NaAgC2 (space group P4/mmm) by DFT-HSE06 → theoretical least direct gap 2.62 eV
K2OsO2Cl4 (space group I4/mmm, tetragonal) by DFT-HSE06 → theoretical least direct gap 3.34 eV
CaAl2O4 (space group I-4, tetragonal) by DFT-r2SCAN → theoretical least direct gap 5.37 eV
CsAgCl2 (space group Pa-3, cubic) by DFT-HSE06 → theoretical least direct gap 4.86 eV
BaLa2O4 (space group Fd-3m, cubic) by DFT-HSE06 → theoretical least direct gap 4.86 eV, density 5.55 g/cm³, energy above competing phases -2 meV/atom
Tl2Al4Te9 (space group P-1, triclinic) by DFT-HSE06 → theoretical least direct gap 1.60 eV
KCu2NbS4 (space group Ama2, orthorhombic) by DFT-HSE06 → theoretical least direct gap 2.73 eV
K2Li2GeS4 (space group P2/c) by DFT-HSE06 → theoretical least direct gap 4.03 eV, density 2.34 g/cm³
Rb2LiFeF6 (space group Fm-3m) by r2SCAN+U → theoretical least direct gap 3.82 eV
CuCrO(PO4) (space group C2/c) by r2SCANh → theoretical least direct gap 2.43 eV, density 4.39 g/cm³
TlSbF6 (space group R-3, rhombohedral) by DFT-PBE → theoretical least direct gap 4.71 eV
Mg3SnTe4 (space group P-3m1, trigonal) by DFT-HSE06 → theoretical least direct gap 1.43 eV
TaI2Cl2 (space group Immm, orthorhombic) by DFT-HSE06 → theoretical least direct gap 0.74 eV
Cs5GdO4 (space group I-4, tetragonal) by DFT-PBE → theoretical least direct gap 1.29 eV
PbCO3 (space group P2_13, cubic) by DFT-HSE06 → theoretical least direct gap 5.58 eV [observed: PbCO3 (Pnma): band gap 4.4 eV]
CoO (space group P63/mmc) by r2SCAN+U → theoretical least direct gap 2.75 eV
PbCl2-type BaBr2 by DFT-HSE06 → theoretical least direct gap 5.35 eV
K3InIr2O9 (space group P-3m1, trigonal) by DFT-r2SCAN → theoretical least direct gap 0.70 eV
Cs2Pt3S4 (space group Fmmm, orthorhombic) by DFT-HSE06 → theoretical least direct gap 2.75 eV
Na2SrTiO4 (space group I-42m, tetragonal) by r2SCANh → theoretical least direct gap 5.81 eV, density 3.64 g/cm³, energy above competing phases 58 meV/atom
NaCrBr3 (space group C2/c) by r2SCAN+rVV10 → theoretical least direct gap 0.59 eV
VBr3 (space group P6_3/mcm, hexagonal) by r2SCAN+rVV10 → theoretical least direct gap 0.31 eV
CsYBeSe3 (space group Cmcm, orthorhombic) by DFT-HSE06 → theoretical least direct gap 3.06 eV, density 4.40 g/cm³, energy above competing phases 6 meV/atom
Si2I5 (space group P-1, triclinic) by DFT-HSE06 → theoretical least direct gap 2.63 eV
SmHS (space group P6_3/mmc, hexagonal) by DFT-HSE06 (remark: 4f levels left out) → theoretical least direct gap 2.82 eV
Na2CdS2 (space group C2/m, monoclinic) by DFT-HSE06 → theoretical least direct gap 2.96 eV
KTlAl2Se4 (space group I422, tetragonal) by r2SCAN+rVV10 → theoretical least direct gap 3.40 eV
LiFeW3Cl12 (space group P312) by r2SCAN+U+rVV10 → theoretical least direct gap 2.85 eV
Cs2BaOsO6 (space group Fm-3m, cubic) by DFT-HSE06 → theoretical least direct gap 2.30 eV
Pb2OsI6 (space group P2_1/c, monoclinic) by DFT-HSE06 → theoretical least direct gap 1.86 eV
LaBi2O4I (space group P4mm, tetragonal) by r2SCAN+rVV10 → theoretical least direct gap 2.76 eV
rhombohedral LaAlO3 (space group R-3c, rhombohedral) by DFT-HSE06 → theoretical least direct gap 5.52 eV, density 6.55 g/cm³, energy above competing phases -44 meV/atom [observed: band gap 5.6 eV (perovskite), density 6.532 g/cm³ (perovskite, from unit-cell volume)]